TaNbRu4Ni2 in I4/mmm, no. 139; DFT (PBEsol); volume per atom 14 Å³/atom
ZrPd3 in I4/mmm, on the lattice of TaPd3; DFT (r2SCAN); electron-phonon resistivity at 300 K 8 μΩ cm